DFT results

formula & symmetry & theory & result \\
\hline
tetragonal Mo$_{4}$IrRhNi$_{2}$ & P4/mmm, tetragonal & DFT-PBEsol & mean atomic volume 13.6 Å^3/atom \\
monoclinic V$_{9}$MoW & Cm, monoclinic & DFT (r2SCAN) & density of electronic states g(E) within roughly 0.4 eV on either side of the Fermi level 1.322 states/eV per atom \\